We ran r²SCAN on β-FeB and found that its formation energy is -0.25 eV atom⁻¹. Measurements on it find a formation enthalpy of -0.368 eV/atom (298 K). When rocksalt MnN in Fm-3m is calculated with r²SCAN, the max. atomic moment is 3.30 μB, the magnetisation μ$_{0M}$ is 0.00 T, the magnitude of the spin polarisation P at the Fermi energy is 0.00 % and the energy change from FM to the most stable non-FM ordering is -121 meV per magnetic atom. As measured, MnN (θ, tetragonally distorted rocksalt, I4/mmm) has an ordered moment of 3.3 μB (for Mn, 298 K, neutron powder diffraction). When eta-Ti$_{4}$Cu$_{2}$O is calculated with r2SCAN+DMFT at 600 K with a fixed double counting, the magnetic-ion PDOS normalized to the total DOS at the poorer DMFT gap edge (0 when the gap is absent or determined by a wide band) is 0.00 %. When K$_{2}$Ti$_{2}$O$_{5}$ in C2/m is calculated with r²SCAN, the net spin moment is 0.00 μ_B/atom. When Li$_{2}$CaSiO$_{4}$ in I-42m is calculated with HSE, the formation energy is -2.78 eV atom⁻¹. When KAsF6 in R-3 is calculated with r²SCAN, the K$_{0}$ is 21 GPa. When Li$_{4}$TaO$_{4}$ in I4/m is calculated with r²SCAN, the cell volume per atom is 10.6 Å^3/atom. We ran r²SCAN on MoSi2-type Ti$_{2}$Pd and found that its elastic shear modulus is 65 GPa and its Young's modulus of elasticity is 172 GPa. We ran HSE on SrGe$_{6}$N$_{8}$ in Imm2 and found that its calculated E$_{gap}$ is 4.18 eV. When MnIr$_{4}$ in I4/m is calculated with r²SCAN, the mass density is 19.52 g cm⁻³, the signed distance to the hull of all other phases (positive above) is 17 meV atom⁻¹, the E$_{coh}$ per atom is 6.54 eV atom⁻¹ and the total DOS at the Fermi energy is 0.77 per eV per atom. We ran r2SCAN+U on BaFeF$_{4}$ in Cmc2$_{1}$ and found that its elastic shear modulus is 24 GPa and its Young's modulus of elasticity is 64 GPa. We ran r²SCAN on cubic pyrochlore Cd$_{2}$Nb$_{2}$O$_{7}$ and found that its net spin moment is 0.00 μ_B/atom. We ran r²SCAN on RbNi$_{4}$Sb$_{12}$ in Im-3 and found that its net spin moment is 0.00 μ_B/atom. When YAs$_{3}$Te$_{6}$ in P2$_{1}$/m is calculated with r2SCAN+rVV10, the K$_{0}$ is 30 GPa. When HfMn$_{2}$Ga$_{5}$ in I4/mmm (spin-unpolarized) is calculated with r²SCAN, the cell volume per atom is 14.5 Å^3/atom. We ran r²SCAN on the (121) surface of NdCo2Ga5 in Immm (no spin) and found that its E$_{surf}$ is 1.35 J/m².